crystal	case	functional	remark	molecular adsorption energy (negative if bound) [eV]
amorphous TiO2 with 4.1 OH/nm²	MoF6 adsorbed, 1.46 nm² supercell	r2SCAN+rVV10	not checked against measurements; one patch of a glass that a learned potential made	-1.05
clean Ru(0001)	WF6 adsorbed, 1.01 nm² supercell	optB88-vdW//r2SCAN+rVV10	not checked against measurements	-0.73
Si0.5Ge0.5(100)-(2×1):H (1 H per dimer atom)	Si2H6 adsorbed, 1.22 nm² supercell	rev-vdW-DF2//r2SCAN+rVV10	not checked against measurements; one random arrangement of the alloy	-0.35
clean Mo(110)	tricarbonyl(cycloheptatriene)molybdenum adsorbed on a full inhibitor layer of ethanol (bound by EtOH → C2H5O* + ½ H2; 5.9 per nm²), 1.54 nm² supercell	rev-vdW-DF2//r2SCAN+rVV10	not checked against measurements; it binds more strongly between the inhibitors	-0.51
native oxide of molybdenum, modeled as amorphous MoO3 with 4.1 OH per nm²	3-hexyne adsorbed, 1.46 nm² supercell	r2SCAN+rVV10	not checked against measurements; one patch of a glass that a learned potential made	-0.59
amorphous HfO2 with 6.7 OH/nm²	bis(ethylcyclopentadienyl)ruthenium adsorbed on a full inhibitor layer of ethanol (bound by EtOH + OH* → C2H5O* + H2O; 5.9 per nm²), less one molecule per cell,, 1.19 nm² supercell	r2SCAN+rVV10	not checked against measurements; one patch of a glass that a learned potential made	-0.90
OH-covered wurtzite CoO(0001) (5.7 bridging OH/nm²) as a model for the native oxide on Co	MoCl5 adsorbed on a full inhibitor layer of acetic acid (bound by AcOH + OH* → C2H3O2* + H2O; 5.7 per nm²), less one molecule per cell,, 1.40 nm² supercell	r2SCAN+rVV10	not checked against measurements; it binds more strongly between the inhibitors	-1.49
amorphous SiO2 with 4.1 OH/nm²	Mo(CO)6 adsorbed on a full inhibitor layer of 1,2,4-triazole (bound by triazole + OH* → C2H2N3* + H2O; 3.4 per nm²), 1.45 nm² supercell	HSE06-D3(BJ)//r2SCAN+rVV10	not checked against measurements; one patch of a glass that a learned potential made; the slab has a lower form	-0.63